Computed values

According to DFT-r2SCAN, intermetallic La₈Y₂Mg (C2/m) has a unscreened plasma energy of free electrons of 2.30 eV, a least unscreened plasma energy over polarisations of 2.10 eV, a lowest plasmon of 10.11 eV, a plasmonic quality −ε1/ε2 at 633 nm of 0.55, a sunlight absorbed by an opaque piece of 31 % and a daylight through a 10 nm film of 22 %. At the DFT-r2SCAN level, intermetallic Hf₃MnFe₂ (P4/mmm) shows a field gradient Vzz (Mn) of -0.64 ×10²¹ V/m², a field gradient's asymmetry (Mn) of 0.00, a quadrupole coupling size (Mn) of 5.10 MHz, a highest NQR line (Mn) of 1.53 MHz, a field gradient Vzz (Fe) of -0.15 ×10²¹ V/m² and a field gradient's asymmetry (Fe) of 0.00. At the DFT-r2SCAN level, K₂Pd(CO₃)₂ (C2/m) shows an energy above hull of 3 meV/atom, a cohesive energy of 5.01 eV/atom and a density of 3.26 g/cm³. According to DFT-r2SCAN, intermetallic LaPtGa₂ (Cmcm) has a plasma frequency of 3.16 eV, a rms Fermi velocity of 3.37 ×10⁵ m/s, a resistivity times mean free path of 18.1 ×10⁻¹⁶ Ω m², a lowest plasma frequency of 2.59 eV, a highest plasma frequency of 3.79 eV and a resistivity times mean free path along best axis of 13.2 ×10⁻¹⁶ Ω m². At the DFT-r2SCAN level, Ti4CAs2 (Pbam) shows a field gradient Vzz (C) of -1.37 ×10²¹ V/m², a field gradient's asymmetry (C) of 0.21, a field gradient Vzz (As) of 6.10 ×10²¹ V/m², a field gradient's asymmetry (As) of 0.09, a quadrupole coupling size (As) of 45.9 MHz and a highest NQR line (As) of 23.0 MHz. According to DFT-r2SCAN, intermetallic Sr₂Ag₃In₆ (P6̄2m) has a mean Bader basin volume (Sr) of 21.3 Å³, a mean Bader basin volume (Ag) of 27.5 Å³ and a mean Bader basin volume (In) of 27.5 Å³. According to DFT-r2SCAN, intermetallic Mg₅Sn₂ (Cmcm) has an electrons per atom (filled shells, Sn 5s) of 1.8, a band centre from the Fermi level (filled shells, Sn 5s) of -7.43 eV, an electrons per atom (filled shells, Sn 5p) of 4.2 and a band centre from the Fermi level (filled shells, Sn 5p) of -2.34 eV. At the r2SCAN+rVV10 level, thallium bismuth plutonium telluride (Tl₃Bi₂PuTe₆) (C2/m) shows a sizes of spin moments (with spin-orbit coupling, Pu) of 4.80 μB. At the DFT-r2SCAN level, intermetallic MgNiIrZn (F4̄3m) shows a nearest neighbours (Mg–Ir) of 2.59 Å, a nearest neighbours (Mg–Ni) of 2.59 Å and a nearest neighbours (Ni–Zn) of 2.59 Å. At the DFT-r2SCAN level, Ca3Ni4Ga4 (I-43m) shows a plasma frequency of 2.89 eV, a rms Fermi velocity of 3.81 ×10⁵ m/s and a resistivity times mean free path of 23.2 ×10⁻¹⁶ Ω m². At the DFT-r2SCAN level, intermetallic MgAg₂Zn₃ (Fmmm) shows a nearest neighbours (Zn–Zn) of 2.49 Å, a nearest neighbours (Mg–Zn) of 2.64 Å and a nearest neighbours (Ag–Ag) of 2.75 Å. At the r2SCAN+rVV10 level, Rb2HgU3S8 (Cm) shows a magnetisation of 0.11 T and a spin polarisation at Fermi level of 100 %. At the r2SCAN+U level, monoclinic Na₃VF₆ shows a distance to the next valence band of its spin of 0.00 eV. At the DFT-r2SCAN level, Pd6Cu5Ag (Cmmm) shows a formation energy of -0.1 eV/atom. At the r2SCAN+rVV10 level, C11H19NO4 (P1) shows a hole mass (at 9° from b) of 7.3 m_e, a hole mass (at 5° from the normal to the ab plane) of 22 m_e and a hole mass (at 14° from a) of 42 m_e. According to r2SCAN+U, Rb2MnVF6 (Fm-3m) has a site moments (Mn) of 4.26 μB and a site moments (V) of -2.27 μB. At the r2SCAN+rVV10 level, C3H12NNaO8P2 (P-1) shows an electron effective mass of 1.40 m_e. According to DFT-r2SCAN, BaPt2O4 (I41/a) has a quadrupole coupling size (O) of 5.16 MHz and a highest NQR line (O) of 1.52 MHz. At the r2SCAN shifted to the HSE06 gap level, potassium bismuth oxide (KBiO₃) (Pn3̄) shows a refractive index at long wavelengths of 2.00, an electronic permittivity of 3.99, a refractive index at 589 nm of 2.13, an onset of direct absorption at 1 per μm of 2.64 eV, a calculated onset above band gap of 0.56 eV and an onset of direct absorption at 10 per μm of 3.15 eV. At the DFT-r2SCAN level, intermetallic Sc₄AuAl₃ (P4/mmm) shows a volume of 19 Å³/atom. According to DFT-r2SCAN, intermetallic SrCaAu (Pnma) has a field gradient Vzz (Sr) of 2.64 ×10²¹ V/m², a field gradient's asymmetry (Sr) of 0.16, a quadrupole coupling size (Sr) of 19.4 MHz, a highest NQR line (Sr) of 3.23 MHz, a field gradient Vzz (Ca) of 0.85 ×10²¹ V/m² and a field gradient's asymmetry (Ca) of 0.88. According to r2SCAN+rVV10 shifted to the HSE06 gap, sodium lithium thallium iodide (NaLiTl₂I₄) (P2/m) has a refractive index at 589 nm (along b) of 2.26, a refractive index at 589 nm (along a) of 2.26 and a refractive index at 589 nm (perpendicular to the ab plane) of 2.40. At the DFT-r2SCAN level, Mg12RhCu6 (Im-3) shows a reflectance (450 nm) of 75 %, a reflectance (550 nm) of 78 %, a reflectance (633 nm) of 79 % and a reflectance (650 nm) of 80 %. According to DFT-r2SCAN, Sr5Ca (Cmmm) has a bulk modulus of 12 GPa.